DFT results

When a substrate-free ZrO2 film 6 cation layers thick, cut parallel to the (001) plane of the monoclinic P21/c crystal (2×1 cell, bare, 1 Ge_Zr per 54 Å² cell, dopants in the outermost cation layer) is calculated with r2SCAN on r2SCAN+rVV10 geometries (remark: not checked against measurements), the energy of solution of germanium from rutile GeO2, forming monoclinic ZrO2 is -0.538 eV per Ge and the change in E_vac(dopant side) − E_vac(far side) due to doping is -0.22 eV.